DFT results

Within SOGGA, HfTi2MoN4 (space group P2/m) (remark: doubtful: the cell and its end members may not have kept one structure) is found to have a mixing energy relative to Ti3MoN4 and Hf3MoN4 in the R-3m structure of 13.21 meV per atom. ScPtAgZn (space group F-43m) was studied in DFT-PBEsol, where its mean density of states in a window of roughly ±0.2 eV centred on EF equals 0.490 states/eV per atom, its average Fermi velocity equals 6.520 10⁵ m/s, its Hill shear modulus equals 29.29 GPa, its Young's modulus (Voigt–Reuss–Hill average) equals 81.94 GPa, its C11 equals 148.7 GPa and its C12 equals 127.8 GPa. tetragonal Y4ScCu5 (space group P4/mmm) was studied in DFT-PBEsol, where its E_form equals -0.23 eV per atom. tetragonal Cd2Hg2SeTe3 (space group P-4m2) was studied in vdW-DF2, where its E_form equals -0.24 eV per atom.